When substitutional oxygen on the nitrogen site neighboring substitutional titanium on the aluminum site (O(N)–Ti(Al)) in wurtzite aluminum nitride [#186] (charge -1, spin 3/2, about C1 symmetry, nucleus: Al with 4 N at 1.81 to 1.90 Å, 3.2 Å from the atom with the most spin) is calculated with r²SCAN on HSE06 geometries, the quadrupole coupling eQVzz/h of ²⁷Al is -4.94 MHz and the net spin on the atom (in its Voronoi cell) is 0.015 electrons.